Computed values

| Compound | Space group | System | Method | Substitution energy [eV] |
|---|---|---|---|---|
| Ti-Ir-In compound Ti$_3$Ir$_4$In | P4/mmm, no. 123 | indium-site mercury ($\mathrm{Hg_{In}}$), substituted fraction x = 1/4 | PET-OMat-S (machine-learned potential) | 0.94 |